First-principles data

gaseous GeH4 (name: germane) was studied in ωB97M-V//ωB97X-D3(BJ), where its vertical ionization potential equals 12.23 eV.

Within TASK on r2SCAN geometries, InAs (F-43m) with Be on 3.12% of the In sites (5.6×10²⁰ cm⁻³) (periodic array of neutral dopants, at the undoped r2SCAN+rVV10 lattice, no spin-orbit coupling) (remark: not checked against measurements) is found to have a penetration of the Fermi level into the valence band of 0.180 eV and a Fermi level position below the conduction band minimum of 0.868 eV.

the reaction Ru(PhEt)(chd)* → Ru(chd)* + PhEt* on Ru(10-11) (PhEt: ethylbenzene, chd: 1,3-cyclohexadiene) was studied in optB88-vdW//rev-vdW-DF2 (remark: this method puts whole depositions too far uphill), where its surface reaction energy ΔE, each adsorbate in its own cell equals -3.05 eV.

Ti substituting for Al in a stack of amorphous Al<sub>2</sub>O<sub>3</sub> sandwiched between TiN(001) electrodes, with 5.2 nm⁻² of excess O (d = 2.2 Å from the electrode's outermost plane, interface 1, 1 N + 5 O coordination, 8.6×10¹³ cm^-2) was studied in hybrid DFT (HSE06) (remark: one site in one model; only its sign was checked against measurements), where its electron barrier shift (positive for an increase in effective work function) equals -0.22 eV.

Within B3LYP-D4/C-PCM, the fifth intermediate in the aqueous cleavage of the Si-N bond of SiF3-N(SiH3)2 (a cluster model of silicon nitride) by water (helped by HF) (3 further explicit waters, etchant at 1 mol/L, associative path; at this point: adduct) is found to have a r(Si–N_leaving) of 1.999 Å, a Si–O bond distance (new bond) of 1.635 Å and an angle between the newly formed bond and the leaving-group bond of 88 degrees.

a single Al adatom at a B-type step on Al(111) with In in every other edge site was studied in DFT (PBEsol) (remark: the adatom is metastable, as it's lower once it enters or rearranges the surface; the added element's arrangement is assumed), where its E(step foot) − E(terrace) equals -0.582 eV.

A surface O atom (bonded to 2 Al, and to Ta of the adsorbate; 0.3 Å above the adsorbate-free surface's top heavy atom) beside reacted Ta(NMe2)5 (split into C8H24N4Ta (on Al and O) and C2H6N (on Al)) on clean α-Al<sub>2</sub>O<sub>3</sub>(0001) (θ = 0.73 nm⁻²) was studied in HSE06 ΔSCF on r2SCAN+rVV10 geometries (remark: its lab check passed, but had no case like this; other products may be lower), where its O 1s binding energy (referenced to the vacuum level of the adsorbate-free surface, calibrated to one measured line) equals 535.80 eV and its XPS chemical shift of O 1s from the substrate component equals 0.57 eV.

Within rev-vdW-DF2, SiCl* on Cu(111) is found to have a minimum bond length from adsorbed-species silicon to surface copper of 2.26 Å and a d_Si–Cl of the adsorbed species of 2.06 Å.

the gas-phase reaction Hf(NHiPr)(NMe2)3 → HfH(NMe2)3 + HN=CMe2 was studied in transition-state theory on r2SCAN-D4//PBE0-D3(BJ) (remark: not checked against measurements; the saddle lies below the separated products), where its log10 of the first-order rate coefficient at the high-pressure limit, in s⁻¹, at 200 °C equals -3.5, its log10 of the first-order rate coefficient at the high-pressure limit, in s⁻¹, at 300 °C equals -0.7 and its log10 of the first-order rate coefficient at the high-pressure limit, in s⁻¹, at 400 °C equals 1.4.

A surface Co atom (bonded to 9 Co, and to C of the adsorbate; 0.1 Å above the adsorbate-free surface's top heavy atom; one of 3 alike) beside intact adsorbed benzene on clean Co(0001) (θ = 1.19 nm⁻²) was studied in r2SCAN ΔSCF on r2SCAN+rVV10 geometries (remark: its lab check passed, but had no case like this; about the mean of a spin-split line), where its XPS chemical shift of Co 2p3/2 from the substrate component equals -0.03 eV, its initial-state component of the Co 2p3/2 binding energy shift with respect to the substrate line equals -0.09 eV and its final-state term of ΔE<sub>B</sub>(Co 2p3/2) relative to the substrate peak equals 0.06 eV.

Within RPA@PBEsol//r2SCAN+rVV10, CF<sub>2</sub> on the bare p(2×2)-reconstructed Si(100) surface with buckled dimers (adsorbed as the whole molecule, 0.85 per square nanometre) (remark: not checked against measurements) is found to have an energy of adsorption, negative when adsorption is favorable of -2.12 eV.

The point defect Va<sub>Lu</sub> in Al2 Lu1 (Fd-3m) was studied in r2SCAN + defect scattering theory (remark: not checked against measurements), where its specific residual resistivity (dilute limit) equals 29.2 μΩ cm per at.%.

An In atom (neighbours O at 2.09, 2.09, 2.10 and 2.14 Å; nearest metal In at 3.01 Å; 2.12 Å from the defect) at an O vacancy (charge +1; the missing O was bonded to 4 In; nearest metals In at 1.9 Å, In at 2.1 Å, In at 2.1 Å, In at 2.5 Å and Zn at 3.2 Å) in amorphous In-Ga-Zn oxide (In:Ga:Zn = 5:1:3) was studied in LAK on r2SCAN geometries (remark: a learned potential made the glass; the structure isn't a minimum in HSE06; it may ionize in a larger cell; this form is never the stable one in HSE06), where its s-projected atomic spin population (PAW sphere) equals 0.017 electrons, its p spin population ρ<sub>p</sub> inside the atom's PAW sphere equals 0.026 electrons and its d-projected spin population within the atomic PAW sphere equals 0.010 electrons.

Within DFT (r2SCAN), Ni diffusion by exchange with a vacancy in Mo1 Si2 (I4/mmm) (on the Mo sublattice, in a pair with one Mo vacancy) is found to have a Bader charge of Ni in the lowest-energy configuration of -0.22 e, a magnetic moment of Ni in the lowest-energy state of 0.0 Bohr magnetons, a defect relaxation volume in the ground state of -5.3 Å^3, a nearest nickel-silicon separation in the lowest-energy state of 2.42 Å and a nearest nickel-molybdenum separation in the lowest-energy state of 3.05 Å.

Ni replacing Ga at a screw-type threading dislocation with a c-type Burgers vector in Ga1 N1 (P6<sub>3</sub>mc) (b = [0001], u = [0001], lowest-energy core of those found, linear defect density 1/(10.4 Å)) was studied in dielectric-dependent r2SCAN hybrid on r2SCAN geometries (remark: the same calculation in r2SCAN missed its lab check in Si), where its segregation energy to the dislocation for charge state 0, sign chosen so that positive means attraction equals 2.28 eV.

SiH3(NMe2) adsorbed on W(110), with half a layer of O in threefold hollows (2×1) (adsorbed as the whole molecule, 0.88 per square nanometre) was studied in vdW-DF2 (remark: not checked against measurements; partly dissociated, with a bond stretched by over 18%; at best metastable, as a reacted form is lower in r2SCAN+rVV10), where its energy of adsorption, negative when adsorption is favorable equals -0.42 eV.

An O atom (bonded to 3 Ga; 3.48 Å from the defect) at an O vacancy holding two H (charge 0; as two H on metals; the missing O was bonded to 3 Ga; nearest metals Ga at 1.8 Å, Ga at 1.8 Å, Ga at 2.5 Å, Ga at 3.1 Å and Ga at 3.5 Å) in glassy Ga<sub>2</sub>O<sub>3</sub> was studied in LAK on r2SCAN geometries (remark: such values missed their lab check; a learned potential made the glass), where its oxygen-17 quadrupolar coupling C_Q equals 5.70 MHz.

Within r2SCAN+rVV10, a surface Mo atom (bonded to H and 10 Mo, and to 2 C of the adsorbate; 0.1 Å above the adsorbate-free surface's top heavy atom) beside the adsorbed product of the step ZnEt2 → ZnEt* + Et* on clean Mo(110) (θ = 0.89 nm⁻²) (remark: the product may have lower forms) is found to have a bonded Mo–H distance of 2.05 Å, a smallest bonded Mo–Mo distance of 2.72 Å, a d<sub>max</sub>(Mo–Mo) of 3.17 Å, a shortest Mo–C bond length to the adsorbate of 2.26 Å and a length of the longest molybdenum–carbon bond to the adsorbed species of 2.52 Å.

the 4-formula-unit perovskite SrTiO<sub>3</sub> cell containing 1 Mg and 2 Nb in place of Ti atoms (relaxed to zero stress, lowest-energy configuration sampled, SG P1) was studied in r2SCAN+rVV10 (remark: not checked against measurements), where its ⟨Sr–X⟩ bond length equals 2.736 Å, its length of the shortest bond to any strontium atom equals 2.547 Å, its Sr effective coordination number equals 10.4, its maximum strontium offset with respect to its site in the ideal structure equals 0.12 Å, its ⟨Nb–X⟩ bond length equals 1.976 Å and its length of the shortest bond to any niobium atom equals 1.928 Å.

Within r2SCAN+rVV10//rev-vdW-DF2, the surface reaction Mo(NH)(PF<sub>3</sub>)(ads) → Mo(NH)(ads) + PF<sub>3</sub>(ads) on Mo/N-terminated β-Mo<sub>2</sub>N(001) (remark: the same calculation in rev-vdW-DF2 missed its lab check; an earlier saddle may be higher; no saddle was found on the path; further bonds break past the saddle) is found to have an energy barrier of the proposed pathway from the adsorbed reactant of 0.76 eV.

An isolated [001] wire in vacuum, 0.95 nm in diameter, of Al1 Ti1 (P4/mmm) (indices of the four-atom cell, 18 atoms per repeat, as Al9Ti9) was studied in DFT (r2SCAN) (remark: this method missed its lab check on elements' work functions; magnetic here, unlike the bulk, perhaps spuriously), where its Φ equals 3.81 eV.

Within DFT (PBEsol), Al–Ga co-doped polar o-phase ZrO<sub>2</sub> (Pca2_1) with Al on 6.25% and Ga on 6.25% of cation sites, compensated by vacancies on 3.12% of O sites (mechanically free, single Zr<sub>28</sub>Al<sub>2</sub>Ga<sub>2</sub>O<sub>62</sub> SQS, monodomain, long axis as 1, polarization as 3, sign of P taken from the fluorite reference) (remark: not checked against measurements; the polar phase is strongly distorted) is found to have a d<sub>33</sub> of -2.4 pm/V, a d<sub>31</sub> of 2.3 pm/V, a d<sub>32</sub> of -4.0 pm/V, a d<sub>15</sub> of -1.7 pm/V, a d<sub>24</sub> of 17.8 pm/V and a d33,f (clamped film, along c) of -3.49 pm/V.

Si3Ge (P-4m2) with Sb on 4.17% of the Si sites (1.5×10²¹ cm⁻³) (ordered alloy, periodic array of neutral dopants, site beside 2 Si and 2 Ge, at the undoped r2SCAN lattice, site symmetry mm2, no spin-orbit coupling) was studied in HSE06 on r2SCAN geometries (remark: not checked against measurements; another form is close in energy, and other methods may prefer it; the sampled k-points may miss some valleys), where its Fermi energy measured from the bottom of the conduction band equals 0.534 eV.

Within DFT (LDA), wurtzite Al<sub>0.67</sub>Sc<sub>0.33</sub>N containing 8.33 at.% yttrium relative to total cations ((0001) film biaxially strained by +1%, one Al<sub>28</sub>Sc<sub>16</sub>Y<sub>4</sub>N<sub>48</sub> SQS, P reversal in 48 f.u., lowest path found, path unconstrained) (remark: not checked against measurements) is found to have a switching barrier E<sub>b</sub> of 47.3 meV per formula unit.